First-principles data

- As1 Ga1, Zn_Ga, net charge -1 e: r²SCAN (remark: such values missed their lab check, which had only other elements; one k-point can split like atoms by about 0.3 eV) Ga 2p binding-energy shift from the defect-free crystal in the initial-state approximation (average of 12 atoms 4.0 Å from the defect center) -0.29 eV
- beta-Ga₂O₃, (Ge_Ga + Vac_Ga) complex, -2 charge state, on the gallium site with 4 oxygen neighbors between 1.84 and 1.87 Å: r²SCAN (remark: such values missed their lab check, which had only other elements) Ga 2p binding-energy shift from the defect-free crystal in the initial-state approximation (average of 3 atoms 2.8 Å from the defect center) -0.62 eV, initial-state Ga 2p core-level shift ΔEB with respect to the perfect crystal for the atom at 2.9 Å from the defect centre -0.62 eV, Ga 2p binding-energy shift from the defect-free crystal in the initial-state approximation (average of 3 atoms 3.4 Å from the defect center) -0.56 eV, Ga 2p binding-energy shift from the defect-free crystal in the initial-state approximation (average of 2 atoms 5.0 Å from the defect center) -0.88 eV
- Ga1 N1, (F_N + Fᵢ) complex, net charge +1 e: r²SCAN (remark: such values missed their lab check, which had only other elements) initial-state Ga 2p core-level shift ΔEB with respect to the perfect crystal for the atom at 2.1 Å from the defect centre 0.82 eV, gallium 2p initial-state core-level shift (CLS) in binding energy with respect to the pristine crystal, for the one atom with the lower value among 2 inequivalent types 2.3 Å from the center of the defect 0.82 eV, initial-state chemical shift of the gallium 2p binding energy, referenced to the perfect lattice, for the atom with the higher value of 2 distinct kinds lying 2.3 Å from the centre of the defect 0.90 eV, initial-state Ga 2p core-level shift ΔEB with respect to the perfect crystal for the atom at 2.5 Å from the defect centre 0.78 eV, initial-state Ga 2p core-level shift ΔEB with respect to the perfect crystal for the atom at 3.2 Å from the defect centre 0.48 eV, initial-state Ga 2p core-level shift ΔEB with respect to the perfect crystal for the atom at 3.7 Å from the defect centre 0.33 eV
- InGaZnO4 (P2/m), interstitial O, Ga and Zn ordered in rows, charge 0, on the O site with 1 Ga at 1.94 Å and 3 In at 2.21 to 2.23 Å: r²SCAN (remark: such values missed their lab check, which had only other elements) initial-state Ga 2p core-level shift ΔEB with respect to the perfect crystal for the atom at 1.9 Å from the defect centre -0.08 eV, initial-state In 3d core-level shift ΔEB with respect to the perfect crystal for the atom at 2.2 Å from the defect centre -0.04 eV, In 3d binding-energy shift from the defect-free crystal in the initial-state approximation (average of 2 atoms 3.0 Å from the defect center) -0.06 eV, Zn 2p binding-energy shift from the defect-free crystal in the initial-state approximation (average of 2 atoms 3.1 Å from the defect center) 0.01 eV